Calculated properties

## H-terminated InP(001)-(2×2), neutral Si atom on In's site, a single H on every dimer, surface cell of 1.39 nm²
RPBE//r2SCAN+rVV10 results
remark: r2SCAN+rVV10 missed its lab check
segregation energy from the tenth atomic layer to the second atomic layer (negative if favourable): -0.27 eV
segregation energy from the tenth atomic layer to the fourth atomic layer (negative if favourable): -0.52 eV
segregation energy from the tenth atomic layer to the sixth atomic layer (negative if favourable): -0.14 eV
segregation energy from the tenth atomic layer to the eighth atomic layer (negative if favourable): -0.08 eV